Simulation summary

crystal & space group & theory & result & measured \\
\hline
HoReB$_4$ & #55 & r2SCAN & mean Ho Bader volume 13.2 Å³; mean Re Bader volume 14.5 Å³; mean B Bader volume 8.5 Å³ & - \\
RhSbAs & #14 & HSE06 & theoretical min. direct gap 0.75 eV; theoretical band gap including spin-orbit coupling 0.60 eV; theoretical min. direct gap (incl. SOC) 0.69 eV & band gap 0.4 eV (ceramic, 300 to 500 K, approximate thermal gap, sintered sample, resistivity vs temperature), band gap 0.4 eV (ceramic, 300 to 500 K, thermal gap, approximate, resistivity vs temperature) \\
CaB$_{12}$C$_2$ & #74 & r2SCAN & mean Ca Bader volume 10.5 Å³; mean B Bader volume 6.5 Å³; mean C Bader volume 11.9 Å³ & - \\
ordered Sr$_{0.2}$Ca$_{0.8}$S & #12 & r2SCAN & ΔE$_{hull}$ 11 meV/atom; cohesive energy per atom 4.94 eV per atom; mass density 2.83 g/cc & - \\